Task: estimate the HSE06 result for SnAsS (space group P-3m1, #164).
Answer: computed E_gap 0.00 eV

Q: What does r2SCAN give for the indium niobium oxide InNb2O6 (space group C2/m, #12)?
A: The shear modulus is 51 GPa and the E-modulus is 128 GPa.

Q: What does r2SCAN+rVV10 give for GeTeS (space group P-3m1, #164)?
A: The formation enthalpy is -0.01 eV/atom.

Q: What does r2SCAN give for Ca3TeSe2 (space group Fddd, #70)?
A: The mean atomic volume is 28.2 A^3/atom.

Q: What does r2SCAN give for intermetallic FeCoPd2Pt2 (space group Amm2, #38)?
A: The largest atomic magnetic moment is 3.44 Bohr magnetons, the μ_0M_s is 0.92 T, the abs(P(EF)) is 25 % and the energy of the lowest non-ferromagnetic order relative to the ferromagnetic state is 35 meV per magnetic atom.

Q: What does r2SCAN give for the iridium vanadium oxide IrV2O6 (space group C2/m, #12)?
A: The shear modulus is 96 GPa and the E-modulus is 253 GPa.

Task: estimate the r2SCAN+U result for the gadolinium titanium oxide Gd3TiO6 (space group Ia-3, #206) (remark: the magnetic order is undecided).
Answer: total magnetic moment per atom 0.10 Bohr magnetons per atom

Q: What does r2SCAN give for GaNbO3 (space group P-1)?
A: The crystallographic density Dx is 6.47 g/cm3, the energy above the lowest-energy combination of other phases is 189 meV/atom, the cohesive energy is 5.75 eV/atom and the total DOS at the Fermi energy is 0.05 per eV per atom.